Computed values

According to r²SCAN, an O atom (bonded to 1 In, 1 Ga and 1 Zn; to 1 In, 1 Ga and 2 Zn without the defect; 2.53 Å from the defect) at an O vacancy holding two H (charge 0; as two H on metals; the missing O was bonded to 1 In, 1 Ga and 1 Zn; nearest metals Zn at 2.1 Å, In at 2.1 Å, Zn at 2.7 Å, Ga at 3.0 Å and Ga at 3.1 Å) in a-InGaZnO4 (cooling rate 3 K/ps) (remark: not checked against measurements; a learned potential made the glass; with the core hole its sign may differ) has an initial-state O 1s binding-energy shift (relative to its element's mean in the defect-free film) of 0.23 eV and an initial-state O 1s binding-energy shift (relative to the same atom without the defect) of -0.07 eV.